Computed values

the aqueous cleavage of the Si-Si bond of Si(OH)3-SiH3 (a cluster model of silicon) by HF2⁻, 3 further explicit waters, etchant at 1 mol/L, an alternative to the lowest path found, associative path / PBE0-D3(BJ)/SMD//B3LYP-D4 (remark: this method missed its lab check) / Gibbs free energy barrier at 25 °C (largest rise from the reactants or any preceding minimum): 59.1 kJ mol⁻¹
initially bare Al(100), after adsorbing 6.3 O per nm², 1.27 nm² cell / rev-vdW-DF2//r²SCAN+rVV10 (remark: a rebuilt layer, which a real surface needn't reach; r2SCAN+rVV10 missed its lab check on level shifts) / φ: 4.10 eV / change in surface work function compared with the surface before modification: -0.34 eV
perovskite BaTiO3 with 3 Sn for Ti in 8 formula units, one quasi-random cell, stress-free, space group Cm, pseudocubic axes a ≤ b ≤ c / PBEsol on r²SCAN+rVV10 geometries (remark: this method missed its lab check) / a-axis high-frequency permittivity ε_∞: 5.35 / relative permittivity at optical frequencies for E ∥ b: 5.30 / optical permittivity ε_∞ along c: 5.30
crystalline InGaZnO4 (R3m) at a substitutional Nb doping level of 1.4×10²¹/cm³ (Ga-site fraction 11.1%), Ga and Zn on separate crystal planes, periodically arranged neutral dopants, cell fixed to the undoped r2SCAN one, site point group m, spin-orbit interaction omitted / HSE06 on r²SCAN geometries (remark: not checked against measurements; another form is close in energy, and other methods may prefer it) / doping-induced valence band edge shift (aligned at the host cores): -0.061 eV / spectral weight retained by the valence band edge: 94 % / Nb character at the top of the valence band: 0.3 % / difference in valence band edge energy between spin channels (minority minus majority): 0.009 eV / ΔE_CBM (doped minus undoped, host cores aligned): -0.087 eV / CBM spectral weight: 96 %
S-adsorbed NiAl(110) (θ = 8.7 S/nm², initially adsorbate-free surface), reaction S(g) → S(surface), simulation cell with a 0.92 nm² cross-section parallel to the surface / r²SCAN+rVV10 (remark: this method missed its lab check; a rebuilt layer, which a real surface needn't reach) / mean energy change of the reaction on going from zero to this coverage: -4.67 eV
intermediate in the aqueous oxidation of the Si-Si bond of Si(GeH3)2(OH)-SiH3 (a cluster model of SiGe) by H2O2, 3 further explicit waters, etchant at 1 mol/L, multistep oxidation; at this point: adduct / B3LYP-D4/C-PCM / distance between the central Si and the leaving Si: 2.350 Å
YPdZn (Pnma), r2SCAN structure, axes b < a < c / HSE06 / Fermi velocity averaged over the Fermi surface: 6.46 ×10⁵ m/s
(10-10) surface of AlN with one NH2 group bound to each outermost aluminum atom and one hydrogen atom to each outermost nitrogen atom, Si atom (in ClH2Si; bonded to 2 H and Cl, and to 2 N of the surface) of the adsorbed product of the step N-H* + SiH2Cl2 → N-SiH2Cl* + HCl, areal coverage of 1.08 per square nanometer / PBEsol ΔSCF on r²SCAN+rVV10 geometries (remark: its lab check passed, but had no case like this; the product may have lower forms) / Si 2p3/2 binding energy (referenced to the vacuum level of the adsorbate-free surface, calibrated to one measured line): 104.99 eV
Si(001)-(2×1):Cl at an in-plane strain of +3.0%, reaction SiH4(g) + Cl* → H* + SiH3Cl(g) (exchange with a surface group; the two bonds swap partners) at a surface Si atom, cell cross-section 2.51 nm² parallel to the surface / transition-state theory on RPBE//r²SCAN+rVV10 (remark: not checked against measurements) / log10 of the reaction rate per free site in s⁻¹ from the gas at 1 Torr and 400 °C: -12.7 / log10 of the reaction rate per free site in s⁻¹ from the gas at 1 Torr and 600 °C: -9.0 / log10 of the reaction rate per free site in s⁻¹ from the gas at 1 Torr and 800 °C: -6.7 / log10 of the reaction rate per free site in s⁻¹ from the gas at 1 Torr and 1000 °C: -5.0
twin boundary on the (30-32) plane of WC-type TaN / r²SCAN + Landauer transport (remark: this method missed its lab check on pure metals' clean boundaries; a lower structure may exist; sensitive to the cell, as the crystal has few channels) / spin-up areal resistance: 387 fΩ m² / RA_↓: 168 fΩ m²
amorphous SiO2 with 4.1 OH/nm², reaction OH* + pyrrole → NC4H4* + H2O, supercell area 1.45 nm², p_gas = 10 Pa / transition-state theory on optB88-vdW//r²SCAN+rVV10 (remark: r2SCAN+rVV10 missed its lab check on sticking probabilities; an approximate top, which may be no true saddle; one patch of a glass that a learned potential made; the adsorbed and transition states count from slightly different forms of the surface; the slab has a lower form) / activation energy of the reaction from the adsorbed state, from the local Arrhenius slope at 250 °C: 1.61 eV / log10(k/s⁻¹) from the adsorbed state at 250 °C: -3.9
1L-BN on polar 1L-Al2Se3 (α-In2Se3 type), √7×√7 on √3×√3 cells, rotated by 11°, the polar layer strained to fit, the polar layer's dipole away from BN, which lies on its sixfold side / rev-vdW-DF2 with spin-orbit coupling (remark: not checked against measurements) / valence band maximum relative to the vacuum above (at K in the supercell's folded zone): -6.015 eV / layer 1 contribution to the VBM (layers counted from the bottom): 1 % / layer 2 contribution to the VBM (layers counted from the bottom): 99 % / conduction band edge position at the folded-zone centre, referred to the vacuum above the upper surface: -4.973 eV / contribution of layer 1 from the bottom to the conduction band minimum: 100 % / contribution of layer 2 from the bottom to the conduction band minimum: 0.00 %